DFT results

LDA gives CN4Ta4Ti in P3m1, #156 (remark: doubtful: it includes the strain energy of another functional's geometry) a formation energy of -1.3 eV per atom. r2SCAN-L predicts that Ag2LuSe6Sr2Y in Cm, #8 (remark: doubtful: it includes the strain energy of another functional's geometry) has a formation energy of -1.6 eV per atom. PBEsol predicts that IrNb5 in Cmmm, #65 has a formation energy of -0.3 eV per atom. HSE06 gives PtS3SeSn in C2/m, #12 (remark: doubtful: it includes the strain energy of another functional's geometry) a formation energy of -0.4 eV per atom. r2SCAN predicts that CGe4Si in Cm, #8 has a formation energy of 0.3 eV per atom. r2SCAN+SOC gives Ti2NbIr in P42/mmc a formation energy of -0.6 eV per atom. HSE06 gives Au4CaSrY2Zn4 in C2/m, #12 a formation energy of -0.6 eV per atom. SOGGA gives CaRhNiSi2 in I-4m2 a formation energy of -0.8 eV per atom. MS1 predicts that KCd2InSe4 in I-42m (remark: doubtful: it relaxed to a cell whose proportions differ from the given one's by over 8%) has a formation energy of -0.7 eV per atom. HSE06 predicts that Sr4ZnCdP2As2 in Pm has a formation energy of -1.0 eV per atom. PET-OMat-S (machine-learned potential) predicts that AsIn5NP2Sb in Cm, #8 has a formation energy of -0.1 eV per atom. r2SCAN+D3(BJ)-ATM gives NbS4Sc in P2/c, #13 a formation energy of -1.5 eV per atom.